DFT results

Within harmonic transition-state theory on r2SCAN+rVV10//rev-vdW-DF2, the reaction CH3C(O)NCH* → CH3C(O)NC* + H* on Ru(10-15) (remark: the same calculation in rev-vdW-DF2 missed its lab check on barriers) is found to have a log10 of the forward rate constant in s⁻¹ (200 °C) of 10.6, a log10 of the forward rate constant in s⁻¹ (300 °C) of 11.1, a log10 of the forward rate constant in s⁻¹ (400 °C) of 11.5 and a log10 of the backward rate constant in s⁻¹ (300 °C, per site at unit coverages) of 4.8.
Within harmonic transition-state theory on RPBE//rev-vdW-DF2, Mo(PF2)(PF3)* dissociation into Mo(PF2)* and PF3* on Mo(110) (remark: no saddle was found on the path) is found to have a log10 of the forward rate constant in s⁻¹ (200 °C) of 9.2, a log10 of the forward rate constant in s⁻¹ (300 °C) of 10.1, a log10 of the forward rate constant in s⁻¹ (400 °C) of 10.7 and a log10 of the backward rate constant in s⁻¹ (300 °C, per site at unit coverages) of 12.1.
Within harmonic transition-state theory on rev-vdW-DF2, the reaction Co(tmeda)Cl2* + SiI3* → Co(tmeda)Cl* + SiClI3* on Si-terminated CoSi2(111) (tmeda: tetramethylethylenediamine) (remark: this method missed its lab check on barriers; close to its periodic image, so may depend on the cell's size; the path may rise further; the barrier may be far too high, as the path may not begin at the reactant's lowest pose; only an estimate, as no saddle converged) is found to have a log10 of the forward rate constant in s⁻¹ (200 °C, per site at unit coverages) of -3.9, a log10 of the forward rate constant in s⁻¹ (300 °C, per site at unit coverages) of -1.2, a log10 of the forward rate constant in s⁻¹ (400 °C, per site at unit coverages) of 0.6 and a log10 of the backward rate constant in s⁻¹ (300 °C, per site at unit coverages) of 1.6.
the reaction Rh(C2H4)2(Cp)* → Rh(cyclo[CCHCHCHCH])(C2H4)2* + H* on Rh(111) precovered with 5.7 NH per nm² (1.57 nm² of surface per periodic cell) was studied in harmonic transition-state theory on r2SCAN+rVV10//rev-vdW-DF2 (remark: the same calculation in rev-vdW-DF2 missed its lab check on clean surfaces' barriers; the slab's lower magnetic state isn't used; may be too fast, as any rise to the separated fragments isn't counted), where its log10 of the forward rate constant in s⁻¹ (200 °C) equals 7.1, its log10 of the forward rate constant in s⁻¹ (300 °C) equals 8.1 and its log10 of the forward rate constant in s⁻¹ (400 °C) equals 8.9.
the surface reaction CH2NCH2_ads → CH2NCH_ads + H_ads on single-crystal Cu(111) was studied in harmonic transition-state theory on rev-vdW-DF2 (remark: this method missed its lab check on barriers), where its log10 of the forward rate constant in s⁻¹ (200 °C) equals 2.1, its log10 of the forward rate constant in s⁻¹ (300 °C) equals 4.2, its log10 of the forward rate constant in s⁻¹ (400 °C) equals 5.6 and its log10 of the backward rate constant in s⁻¹ (300 °C, per site at unit coverages) equals 8.6.